Calculated properties

HSE06 predicts that Rb2PaO4 [I4/mmm] has a theoretical E$_{g}$^dir of 0.94 eV. HSE06 predicts that the cesium thallium vanadium oxide CsTlV$_{2}$O$_{6}$ [C2/c, no. 15] has a theoretical E$_{g}$^dir of 4.12 eV, a theoretical E$_{g}$^SOC of 3.89 eV and a theoretical lowest direct bandgap including spin-orbit interaction of 4.09 eV. HSE06 gives the potassium platinum fluoride K$_{3}$PtF$_{7}$ [P4/mbm, no. 127] a theoretical E$_{g}$^dir of 4.91 eV, a theoretical E$_{g}$^SOC of 4.82 eV and a theoretical lowest direct bandgap including spin-orbit interaction of 4.82 eV. HSE06 gives the sodium lithium manganese chloride Na$_{2}$LiMnCl$_{6}$ [P1, no. 1] a theoretical E$_{g}$^dir of 1.93 eV.